According to HSE06, a defect pair of a Ga vacancy defect and Sc at the Ga position in wurtzite GaN [No. 186] (charge -1, spin 1, about Cs symmetry, nucleus: Sc with 4 N at 1.97 to 2.16 Å, part of the defect, 4.56 Å from the atom with the most spin) (remark: not checked against measurements; the sign means little, as η is near 1) has a ⁴⁵Sc quadrupolar coupling constant CQ of 23.5 MHz and a quadrupole asymmetry parameter of 0.94.
At the r²SCAN on HSE06 geometries level, Sc on Al's site next to Ti on Al's site in wurtzite AlN [P63mc] (charge 0, spin 1/2, about Cs symmetry, nucleus: Sc with 4 N at 2.03 to 2.09 Å, part of the defect, 3.12 Å from the atom with the most spin) (remark: not checked against measurements) shows a ⁴⁵Sc quadrupolar coupling constant CQ of -11.4 MHz.
According to HSE06, a defect pair of Sc at the Zr position and La at the Zr position in monoclinic ZrO₂ [No. 14] (charge -1, spin 1/2, about C1 symmetry, nucleus: Sc with 7 O at 2.03 to 2.66 Å, part of the defect, 2.04 Å from the atom with the most spin) (remark: not checked against measurements; this charge is never the stable one) has a ⁴⁵Sc quadrupolar coupling constant CQ of 12.8 MHz and a quadrupole asymmetry parameter of 0.81.